Task: estimate the r²SCAN+rVV10 with HSE06 band edges result for interstitial Co in h-BN (space group P63/mmc) (remark: a lower state may be missing).
Answer: zero phonon line (hole capture at charge 0) 3.98 eV, relaxation energy (hole capture at charge 0) 0.91 eV, mean phonon energy (hole capture at charge 0) 81 meV, lower bound on the Huang Rhys factor (hole capture at charge 0) 11.2, classical barrier to nonradiative capture (hole capture at charge 0) 2.61 eV and emission width at 300 K (hole capture at charge 0) 0.66 eV

Q: What does HSE06 give for the $\mathrm{Zr_{Al}}$ defect in AlAs (remark: this method missed its lab check on levels)?
A: The zero phonon line (hole capture at charge 0) is 1.52 eV, the relaxation energy (hole capture at charge 0) is 0.13 eV, the mean phonon energy (hole capture at charge 0) is 43 meV, the lower bound on the Huang Rhys factor (hole capture at charge 0) is 3.0, the classical barrier to nonradiative capture (hole capture at charge 0) is 3.77 eV and the emission peak if radiative (hole capture at charge 0) is 1.39 eV.

Q: What does r²SCAN with HSE06 band edges give for the $\mathrm{B_{i}}$ defect in C-type Sc$_2$O$_3$ (remark: a lower state may be missing)?
A: The zero phonon line (hole capture at charge +1) is 3.72 eV, the relaxation energy (hole capture at charge +1) is 2.00 eV, the mean phonon energy (hole capture at charge +1) is 64 meV, the classical barrier to nonradiative capture (hole capture at charge +1) is 0.37 eV and the emission width at 300 K (hole capture at charge +1) is 0.92 eV.

Task: estimate the r²SCAN with HSE06 band edges + a polaron self-interaction correction result for Zn on Ga's site in beta-Ga2O3 (space group C2/m) (on the 4i site with 4 O neighbours at a mean 1.85 Å) (remark: this method missed its lab check on levels).
Answer: zero phonon line (electron capture at charge 0) 2.72 eV, relaxation energy (electron capture at charge 0) 1.08 eV, mean phonon energy (electron capture at charge 0) 54 meV, lower bound on the Huang Rhys factor (electron capture at charge 0) 20.0, classical barrier to nonradiative capture (electron capture at charge 0) 0.63 eV and emission width at 300 K (electron capture at charge 0) 0.64 eV

Task: estimate the r²SCAN with HSE06 band edges + a polaron self-interaction correction result for the $\mathrm{In_{Si}}$ defect in HfSiO$_4$ (space group I4$_1$/amd) (remark: this method missed its lab check on levels).
Answer: zero phonon line (electron capture at charge 0) 5.88 eV, relaxation energy (electron capture at charge 0) 1.35 eV, mean phonon energy (electron capture at charge 0) 72 meV, classical barrier to nonradiative capture (electron capture at charge 0) 3.78 eV and emission width at 300 K (electron capture at charge 0) 0.78 eV

Q: What does DD-RSH-CAM give for the $\mathrm{Nb_{C}}$ defect in C (space group Fd-3m)?
A: The zero phonon line (electron capture at charge +1) is 2.93 eV, the relaxation energy (electron capture at charge +1) is 0.69 eV, the mean phonon energy (electron capture at charge +1) is 54 meV, the classical barrier to nonradiative capture (electron capture at charge +1) is 1.81 eV, the emission peak if radiative (electron capture at charge +1) is 2.24 eV and the emission width at 300 K (electron capture at charge +1) is 0.51 eV.

Task: estimate the r²SCAN with HSE06 band edges + a polaron self-interaction correction result for Y on Zr's site in ZrO2 (space group Pca21) (remark: a charge may not be stable; this method missed its lab check on levels).
Answer: zero phonon line (electron capture at charge 0) 4.77 eV, relaxation energy (electron capture at charge 0) 1.07 eV, mean phonon energy (electron capture at charge 0) 55 meV, lower bound on the Huang Rhys factor (electron capture at charge 0) 19.5, classical barrier to nonradiative capture (electron capture at charge 0) 3.19 eV and emission width at 300 K (electron capture at charge 0) 0.64 eV

Task: estimate the r²SCAN with HSE06 band edges result for Pb on Zr's site in HfZrO4 (space group Cmmm).
Answer: zero phonon line (hole capture at charge -2) 2.71 eV, relaxation energy (hole capture at charge -2) 0.90 eV, mean phonon energy (hole capture at charge -2) 68 meV, lower bound on the Huang Rhys factor (hole capture at charge -2) 13.2, classical barrier to nonradiative capture (hole capture at charge -2) 0.92 eV and emission width at 300 K (hole capture at charge -2) 0.62 eV

Q: What does HSE06 give for interstitial Ru in Si2ON2 (space group Cmc21) (remark: a lower state may be missing; this method missed its lab check on levels)?
A: The zero phonon line (hole capture at charge 0) is 3.51 eV, the relaxation energy (hole capture at charge 0) is 2.33 eV, the mean phonon energy (hole capture at charge 0) is 50 meV, the classical barrier to nonradiative capture (hole capture at charge 0) is 0.15 eV, the emission peak if radiative (hole capture at charge 0) is 1.18 eV and the emission width at 300 K (hole capture at charge 0) is 0.93 eV.

Q: What does DD-RSH-CAM give for the $\mathrm{As_{S}}$ defect in zinc blende ZnS (space group F-43m) (remark: this method missed its lab check on levels)?
A: The zero phonon line (electron capture at charge 0) is 2.55 eV, the relaxation energy (electron capture at charge 0) is 0.53 eV, the mean phonon energy (electron capture at charge 0) is 30 meV, the lower bound on the Huang Rhys factor (electron capture at charge 0) is 17.8, the classical barrier to nonradiative capture (electron capture at charge 0) is 1.93 eV and the emission peak if radiative (electron capture at charge 0) is 2.02 eV.

Q: What does r²SCAN with HSE06 band edges give for the $\mathrm{In_{Y}}$ defect in cubic Y$_2$O$_3$ (on the 8a site with 6 O neighbours at a mean 2.28 Å)?
A: The zero phonon line (hole capture at charge -2) is 4.45 eV, the relaxation energy (hole capture at charge -2) is 1.36 eV, the mean phonon energy (hole capture at charge -2) is 43 meV, the lower bound on the Huang Rhys factor (hole capture at charge -2) is 31.6, the classical barrier to nonradiative capture (hole capture at charge -2) is 1.76 eV and the emission width at 300 K (hole capture at charge -2) is 0.69 eV.

Task: estimate the r²SCAN with HSE06 band edges result for the $\mathrm{C_{Al}}$ defect in α-Al$_2$O$_3$ (space group R-3c) (remark: this method missed its lab check on levels).
Answer: zero phonon line (hole capture at charge 0) 4.51 eV, relaxation energy (hole capture at charge 0) 1.90 eV, mean phonon energy (hole capture at charge 0) 85 meV, lower bound on the Huang Rhys factor (hole capture at charge 0) 22.5, classical barrier to nonradiative capture (hole capture at charge 0) 0.90 eV and emission width at 300 K (hole capture at charge 0) 0.98 eV

Q: What does r²SCAN with HSE06 band edges give for the $\mathrm{Cr_{Si}}$ defect in α-quartz SiO$_2$ (remark: this method missed its lab check on levels)?
A: The zero phonon line (hole capture at charge -1) is 5.09 eV, the relaxation energy (hole capture at charge -1) is 1.44 eV, the mean phonon energy (hole capture at charge -1) is 95 meV, the classical barrier to nonradiative capture (hole capture at charge -1) is 2.32 eV and the emission width at 300 K (hole capture at charge -1) is 0.89 eV.

Q: What does r²SCAN with HSE06 band edges give for the $\mathrm{N_{O}}$ defect in tetragonal perovskite TiBaO$_3$ (on the 2c site with 2 Ti neighbours at a mean 1.99 Å) (remark: the perfect host is probably unstable at 0 K; this method missed its lab check on levels)?
A: The zero phonon line (electron capture at charge 0) is 1.82 eV, the relaxation energy (electron capture at charge 0) is 1.03 eV, the mean phonon energy (electron capture at charge 0) is 59 meV, the lower bound on the Huang Rhys factor (electron capture at charge 0) is 17.6, the classical barrier to nonradiative capture (electron capture at charge 0) is 0.15 eV and the emission width at 300 K (electron capture at charge 0) is 0.64 eV.

Task: estimate the HSE06 result for the $\mathrm{O_{P}}$ defect in InP (remark: not converged with the cell's size; this method missed its lab check on levels).
Answer: zero phonon line (hole capture at charge 0) 0.99 eV, relaxation energy (hole capture at charge 0) 0.16 eV, mean phonon energy (hole capture at charge 0) 26 meV, lower bound on the Huang Rhys factor (hole capture at charge 0) 6.1, classical barrier to nonradiative capture (hole capture at charge 0) 1.10 eV and emission peak if radiative (hole capture at charge 0) 0.83 eV

Task: estimate the r²SCAN with HSE06 band edges result for the $\mathrm{Ta_{i}}$ defect in YAG (Al$_5$Y$_3$O$_{12}$) (remark: a lower state may be missing; an unsure finite-size correction).
Answer: zero phonon line (electron capture at charge +5) 3.31 eV, relaxation energy (electron capture at charge +5) 1.06 eV, mean phonon energy (electron capture at charge +5) 75 meV, lower bound on the Huang Rhys factor (electron capture at charge +5) 14.1, classical barrier to nonradiative capture (electron capture at charge +5) 1.19 eV and emission width at 300 K (electron capture at charge +5) 0.70 eV